Simulation summary

Within r²SCAN-D4//ωB97X-D3(BJ), the reactant complex of the gas-phase ligand exchange ScH2Br + SiH4 → ScH3 + SiH3Br (singlet) (remark: not checked against measurements) is found to have an enthalpy at 298 K relative to the separated reactants of -41.8 kJ/mol.
Within G0W0@ωB97X-D3(BJ)//ωB97X-D3(BJ), gaseous Cu(OMe)2 (name: dimethoxocopper) (remark: not checked against measurements) is found to have a binding energy of occupied level 7 (counted from the highest, with levels of like energy grouped) of 11.1 eV, a binding energy of occupied level 8 (counted from the highest, with levels of like energy grouped) of 11.6 eV, a binding energy of occupied level 9 (counted from the highest, with levels of like energy grouped) of 12.2 eV, a binding energy of occupied level 10 (counted from the highest, with levels of like energy grouped) of 12.7 eV, a binding energy of occupied level 11 (counted from the highest, with levels of like energy grouped) of 12.7 eV and a binding energy of occupied level 12 (counted from the highest, with levels of like energy grouped) of 13.1 eV.
the reaction H2* → 2 H* on Co/Si-terminated CoSi(100) precovered with 13.7 Si per nm² (lateral cell area: 1.17 nm²) was studied in RPBE//rev-vdW-DF2 (remark: it binds differently on the clean surface), where its energy of the transition state less that on the clean surface, both relative to the gas equals 0.71 eV.
The Sr_Zr-Cl_O complex in monoclinic zirconia (charge -2, spin 1/2, on the O site with 3 Zr at a mean 2.09 Å, about C1 symmetry, nucleus: Zr with 7 O at 2.06 to 2.30 Å, 3.09 Å from the atom with the most spin) was studied in PBEsol on HSE06 geometries (remark: hardly checked against measurements for such a metal; much of the isotropic part may be the PAW potential's error; the isotropic part is numerically unsure by about 3 MHz; the orbital term is left out, and may be large; the isotropic part lacks core polarization), where its isotropic ⁹¹Zr hyperfine coupling a equals 27.0 MHz.